Computed values

Calculations on a B1-MgO/B1-BeO (110) superlattice (3 and 1 cation planes in turn, stress-free) with DFT-PBEsol (remark: not checked against measurements) yield an energy relative to 0.75 rock-salt MgO + 0.25 wurtzite BeO of 250.0 meV per formula unit.